DFT results

[DFT-r2SCAN] LaIrSn3 [#107]: ε″ (interband, 0.5 eV) = 27, ε″ (interband, 0.75 eV) = 36, ε″ (interband, 1 eV) = 22, ε″ (interband, 1.25 eV) = 30, ε″ (interband, 1.5 eV) = 37, ε″ (interband, 2 eV) = 21
[r²SCAN+rVV10] Li2HgGa2Br6 [#2]: energy above the ground-state hull = 113 meV per atom, atomisation energy per atom = 2.73 eV per atom, density = 3.96 g/cm^3, E_form (SOC) = -0.993 eV per atom
[r²SCAN+rVV10] Na2PaHfTe4 [#10]: density of states at the Fermi level with spin-orbit coupling = 0.46 per eV per atom
[DFT-r2SCAN] Ba2NiPtN [#123]: electric field gradient V_zz at Ba = 21.3 ×10²¹ V/m², asymmetry parameter of the electric field gradient at Ba = 0.96, Ba NQCC (absolute value) = 122 MHz, highest pure quadrupole resonance frequency of barium = 69.4 MHz, electric field gradient V_zz at Ni = -3.12 ×10²¹ V/m², asymmetry parameter of the electric field gradient at Ni = 0.00
[DFT-r2SCAN] Sr2Pt4BiSb3 [P-4m2]: reflectance at 450 nm = 32 %, reflectance at 550 nm = 53 %, reflectance at 633 nm = 54 %, reflectance at 650 nm = 54 %
[DFT-r2SCAN] Cu2InGaO4 [#164]: band gap pressure coefficient = 24.2 meV/GPa, computed ∂E_g/∂(ln V) = -3.46 eV, computed derivative of the smallest direct gap with respect to ln V = -4.19 eV, bulk modulus under hydrostatic loading = 143 GPa
[r²SCAN shifted to the HSE06 gap] Ba2Cu3VS6 [C2/c]: computed blueshift of the absorption onset from the bandgap = 0.17 eV, direct absorption onset at α = 10 μm⁻¹ = 1.89 eV, optical absorption coefficient for vertical transitions at a wavelength of 589 nm = 19 per μm, theoretical maximum power conversion efficiency of a 0.5 μm thick solar cell from direct absorption = 25.6 %
[DFT-r2SCAN] Sr3Rh4Si4 [#71]: ε″ (interband, 3 eV) = 8.8, ε″ (interband, 5 eV) = 4.1